Computed values

formula; theory; remark; log10 k_fwd (s⁻¹ per site, unit coverages) at 200 °C; log10 k_fwd (s⁻¹ per site, unit coverages) at 300 °C; log10 k_fwd (s⁻¹ per site, unit coverages) at 400 °C
reaction Ir(EtCp)* + O* → Ir* + cyclo[C(CH2CH3)(O)CHCHCHCH]* on Ir(211); harmonic transition-state theory on optB88-vdW//rev-vdW-DF2; "the same calculation in rev-vdW-DF2 missed its lab check on barriers; an adsorbate's ring lies on the surface, and has nearly left its metal; the saddle is only one stage's, and another may be higher; DFT didn't follow the whole path"; -17.1; -12.0; -8.5